Calculated properties

Crystal & Space group & System & Functional & Remark & Result \\
\hline
Ge(111) with every atop Ge site capped by one H atom & - & ordered monolayer of the alkyne C6H10 (Ge-H* + R-C≡CH → Ge-CH=CHR*, R = butyl), surface density 3.61 molecules per nm², 1 in each cell & rev-vdW-DF2 & this kind of calculation missed its lab check & adlayer thickness from the outermost atom of the uncoated surface to that of the adsorbates, disregarding hydrogen 5.8 Å \\
hydroxylated monoclinic ZrO2(001) (7.5 bridging OH per nm²) with adsorbed HBr & - & coverage 0.93 per nm², reacted: split into Br (on Zr) and H (on O), 1 Br-H bond opened & HSE06-D3//r2SCAN+rVV10 & not checked against measurements; other products may be lower & reactive adsorption energy from the gas (negative if exothermic) -1.72 eV \\
rutile GeO2 & P4_2/mnm, tetragonal & iridium at the germanium position (Ir_Ge), total magnetic moment 2 μB for q = +1 and 1 μB for q = 0 & HISS & such barriers missed their lab check, and real ones can be far lower & classical thermal barrier for electron capture from the 1D configuration-coordinate model, starting charge state +1 1.83 eV; electron capture barrier from Marcus theory (initial charge state +1) 1.84 eV; classical h⁺ capture barrier (CCD curve crossing, q_initial = 0) 0.33 eV; Marcus barrier for hole capture in charge state 0 0.32 eV \\
ZrSi2 & Cmcm, orthorhombic & sodium diffusing by the vacancy mechanism, on Si's site, paired with a Si vacancy, axes c < a < b, rich limits from the pure elements or spontaneous vacancy formation, competing phases ignored & RPBE on r2SCAN geometries & the same calculation in r2SCAN missed its lab check; diffusion in real samples may be far faster & diffusion activation energy at the equilibrium vacancy concentration under Zr-rich conditions 1.11 eV; diffusion activation energy at the equilibrium vacancy concentration under Si-rich conditions 1.94 eV \\
Ru occupying Si sites at the coincidence-lattice interface of tetragonal MoSi2(110) against Ti-terminated TiN(111) & - & substitutional at the Si site under greatest compression, 0.71 nm² per solute, 4:9 supercell matching, rotation 0.1°, in-plane strain in TiN of 0.9% and 0.6% & r2SCAN & not checked against measurements; an idealized interface, with no sites tried inside the TiN; may not be fully relaxed & impurity segregation energy with respect to a substitutional lattice site in bulk MoSi2 (negative if bound) -1.54 eV \\
Si–O bond rupture in Si(OH)3-OH on reaction with H3PO4 in aqueous medium & - & no additional explicit waters, 1 M etchant, associative alternative to the lowest path found & LC-ωPBE-D3(BJ)/SMD//B3LYP-D4 & this method missed its lab check & ΔG‡ at 25 °C (maximum rise in G from the reactants or any prior minimum) 57.0 kJ/mol \\
polar orthorhombic (Pca21) Hf0.75Zr0.25O2 with Y on 12.5% of the cation sites and compensating vacancies on 3.12% of the O sites & - & stress-free, one quasi-random Hf21Zr7Y4O62 cell, uniform polarization reversal through the tetragonal structure & r2SCAN+rVV10 & - & volume per cation site at the transition state 33.87 Å3; calculated band gap Eg (at the transition state) 4.41 eV \\
β-ZrF4(100) with one added ZrF4 unit & - & reaction Zr(CF3COO)3* + F* → ZrF(CF3COO)3(g) at the added Zr atom (originally bonded to 6 F), 1.54 nm² surface cell & r2SCAN+rVV10 & not checked against measurements & energy to desorb the etch product 3.61 eV \\
clean Mo(110) surface & - & band of the antisymmetric Mo-N stretch of NH bonded to three Mo (the lower in wavenumber of 2 such; one mode per cell) at the reacting site after the step NH2* → NH* + H* (earlier: NH2 is adsorbed alone), cell area 1.1 nm² & rev-vdW-DF2 & such values missed their lab check in r2SCAN+rVV10; the product may have lower forms & vibrational frequency in the harmonic approximation 326 cm-1 \\
prereaction complex for the ligand exchange AlH(CH3)2(g) + SiH(CH3)3(g) → AlH2(CH3)(g) + Si(CH3)4(g) & - & singlet spin state & ωB97X-D3(BJ) & - & Al-C bond length (bond that breaks during the reaction) 1.96 Å; bond order (Mayer) of the Al–C bond broken on going from reactants to products 1.06; Si-H bond length (bond that breaks during the reaction) 1.52 Å; bond order (Mayer) of the Si–H bond broken on going from reactants to products 0.72; Al-H bond distance (bond that forms during the reaction) 1.91 Å; Mayer bond order of the new Al–H bond made by the reaction 0.20 \\
Sc(OH)2(H2O)–OSc(OH)2(H2O) + H3O⁺(aq) (Sc–O acid hydrolysis, Sc2O3 cluster model) & - & explicit solvation by 3 extra waters, 1 molar etchant, hydrolytic mechanism & B3LYP-D4/C-PCM & this method missed its lab check; the metal has fewer neighbors than in many solids, so may react far more easily than its film; the metal may hold too few waters; ωB97M-V's barriers on metals are below measured ones; forms with a further bridge, which can be much lower, were left out & increase in Gibbs energy at 25 °C across the pair of points setting the barrier in ωB97M-V 43.2 kJ/mol \\
reaction Ni(Me-amd)2(g) + 2 N2H4(g) → Ni(s) + 8 HCN(g) + 9 H2(g) & - & Me-amd: N,N'-dimethylacetamidinate & ωB97M-V with measured sublimation enthalpies & this method missed its lab check & heat of reaction at 298 K (ΔH) 8.30 eV \\
aqueous conversion of [Bi(CH3N5)(OH)2(H2O)3]⁺ (octahedral, singlet, ligand bound by 1 ring N, protonated at ring N) to [Bi(CH3N5)(OH)2(H2O)]⁺ (seesaw, singlet, ligand bound by 1 ring N, protonated at ring N) & - & balanced by liquid water; ligand, in any protonation state: 5-aminotetrazolate & ωB97M-V/SMD//B3LYP-D4 with 12 explicit outer waters and a learned potential's vibrations & not checked against measurements; unsure by about 10 kJ/mol & ΔG°(25 °C) 10.0 kJ/mol \\
Mo2C & Pbcn, orthorhombic & cadmium at the carbon position (Cd_C), chemical potentials bounded by the elemental phases or spontaneous vacancy formation, competing compounds not considered & r2SCAN & not checked against measurements & Cd impurity formation energy in the Mo-rich limit, referenced to bulk Cd 7.34 eV; Cd impurity formation energy in the C-rich limit, referenced to bulk Cd 7.85 eV \\
wurtzite GaN & - & potassium at the gallium position (K_Ga), charge +1, spin 3/2, about Cs symmetry, nucleus: Ga with 4 N at 1.92 to 1.96 Å, 1.96 Å from the atom with the most spin, mean of 2 alike & HSE06 & a state with opposed spins is lower; the ground state is unsure & ⁶⁹Ga quadrupole coupling constant 20.0 MHz; asymmetry parameter of the electric-field-gradient (EFG) tensor 0.37; Voronoi spin population of the atom -0.004 electrons; spin-up minus spin-down s occupation in the atom's PAW sphere -0.005 electrons; Np↑ − Np↓ in the atom's PAW sphere -0.012 electrons; integrated d spin density inside the atomic PAW sphere 0.009 electrons \\
Si-H bond of Si(SiH3)2F-H, a model cluster for silicon, oxidized by aqueous H2O2 in the presence of F⁻ & - & stepwise oxidation by 1 molar preassociated etchant with 3 added explicit waters & ωB97M-V/SMD//B3LYP-D4 & this method missed its lab check & ΔE‡_elec(gas) contribution to ΔG‡ (25 °C) 76.4 kJ/mol; continuum solvation component of the Gibbs free energy barrier at 25 °C 15.5 kJ/mol; ΔZPVE term in ΔG‡ (25 °C) -13.7 kJ/mol; thermal contribution to the activation enthalpy (excluding zero-point energy) at 25 °C -4.1 kJ/mol; ΔG‡ − ΔH‡ at 25 °C (entropic term, −TΔS‡) 9.9 kJ/mol \\
reaction of H3PO4 with GaCl2(H2O)–NHGa(OH)2(H2O) (model compound for GaN) that cleaves the Ga–N linkage in aqueous solution & - & 3 additional explicit waters, etchant concentration 1 mol/L, via initial coordination of the entering group to the metal & PBE0-D3(BJ)/SMD//B3LYP-D4 & this method missed its lab check; includes the metal's uptake of water; the metal may hold too few waters; forms with a further bridge, which can be much lower, were left out & reactant-complex free energy at 25 °C, referenced to the free reactants -17.7 kJ/mol; ΔG‡(TS1) vs. separated reactants (Ga–O formation, 25 °C) 11.1 kJ/mol; Gibbs free energy change from the separated reactants to the bond-intact intermediate bearing a new non-water ligand on the metal center at 25 °C -28.7 kJ/mol; Gibbs free energy of TS2 (Ga–N bond cleavage) relative to the separated reactants at 25 °C 34.8 kJ/mol; relative Gibbs energy of the post-reaction complex (25 °C, separated reactants as zero) -43.7 kJ/mol \\
NbN & P-6m2 & Pt on N's site, rich limits set by the pure elements or spontaneous vacancies, ignoring other compounds & optB86b-vdW on r2SCAN geometries & not checked against measurements & Pt impurity formation energy in the Nb-rich limit, referenced to bulk Pt 6.50 eV; Pt impurity formation energy in the N-rich limit, referenced to bulk Pt 9.17 eV \\
the reaction Mo(C6H6)* → Mo(cyclo[CCHCHCHCHCH])* + H* on Mo/Si-terminated tetragonal MoSi2(110) & - & - & r2SCAN+rVV10//rev-vdW-DF2 & this method puts whole depositions too far uphill & ΔE_rxn (species adsorbed separately) 0.57 eV \\
inward diffusion of F at the Rh(111) surface & - & the most weakly bound atom of an adsorbed layer of 5.3 F atoms/nm² (3 per cell), with the others left on the surface, from its most stable site on the surface to that 2.15 to 4.3 Å deep & RPBE + harmonic transition-state theory on rescaled rev-vdW-DF2 geometries and vibrations & not checked against measurements; a lower route may have been missed & log₁₀ rate constant (s⁻¹) at 200 °C -45.5; log₁₀ rate constant (s⁻¹) at 300 °C -35.5; log₁₀ rate constant (s⁻¹) at 400 °C -28.5 \\
α-quartz SiO2(10-10) with a vicinal silanol density of 7.6 nm⁻² & - & etch step (*O)2SiF2 + HF(g) + H2O(g) → (*O)SiF3 + *OH + H2O(g) (HF breaking the Si-O back bond, with H2O as the proton's relay; once the site has reacted with 1 HF), 1.31 nm² surface cell & HSE06-D3(BJ)//r2SCAN+rVV10 & not checked against measurements & co-adsorption energy of the two reactant molecules (negative if bound) -1.24 eV; net energy change from isolated reactants to isolated products -0.22 eV; E(separated products) − E(separated reactants) at the best site found -0.48 eV; energy of the adsorbed products relative to the separated reactants -0.21 eV \\
amorphous multicomponent oxide with In, Ga and Zn cations in a mole ratio of 2:3:1 & - & O atom (of those within 4 Å) whose 1s level changes most at an O vacancy (charge 0) & r2SCAN with half a core hole & such values missed their lab check; a learned potential made the glass; some sites may ionize in a larger cell; some sites include a lasting rearrangement of the glass & O K-edge centroid scatter (1σ, 32 sites) 0.39 eV; spectral centroid Ec of the O K-edge absorption over 528–548 eV at 1 eV broadening, calibrated using the measured ZnO peak and averaged over the 6 sites with 2 In + 1 Ga coordination 538.66 eV; centre of gravity of the oxygen K-edge absorption spectrum over 528–548 eV, with 1 eV broadening and calibration to the measured peak of ZnO, averaged across the 3 sites with 2 In, 1 Ga and 1 Zn as bonded neighbours 538.76 eV; spectral centroid Ec of the O K-edge absorption over 528–548 eV at 1 eV broadening, calibrated using the measured ZnO peak and averaged over the 3 sites with 3 In + 1 Zn coordination 538.31 eV; spectral centroid Ec of the O K-edge absorption over 528–548 eV at 1 eV broadening, calibrated using the measured ZnO peak and averaged over the 5 sites with 1 In + 2 Ga coordination 539.05 eV; centre of gravity of the oxygen K-edge absorption spectrum over 528–548 eV, with 1 eV broadening and calibration to the measured peak of ZnO, averaged across the 4 sites with 1 In, 1 Ga and 1 Zn as bonded neighbours 538.46 eV \\
Mo2N & I4_1/amd, tetragonal & interstitial indium (In_i) diffusion & r2SCAN & - & Bader charge of In in the lowest-energy configuration -0.12 e; magnetic moment of In in the lowest-energy state 0 Bohr magnetons; ground-state relaxation volume 24.1 Å3; shortest In-Mo distance in the lowest-energy state 2.46 Å; shortest In-N distance in the lowest-energy state 2.84 Å \\
gaseous SiMe3Br & - & name: bromotrimethylsilane & G0W0@ωB97X-D3(BJ)//ωB97X-D3(BJ) & - & electron binding energy of occupied level 1, numbered downward from the highest with degenerate levels taken together 10.3 eV; electron binding energy of occupied level 2, numbered downward from the highest with degenerate levels taken together 11.7 eV; electron binding energy of occupied level 3, numbered downward from the highest with degenerate levels taken together 11.7 eV; electron binding energy of occupied level 4, numbered downward from the highest with degenerate levels taken together 13.9 eV; electron binding energy of occupied level 5, numbered downward from the highest with degenerate levels taken together 14.3 eV; electron binding energy of occupied level 6, numbered downward from the highest with degenerate levels taken together 14.8 eV \\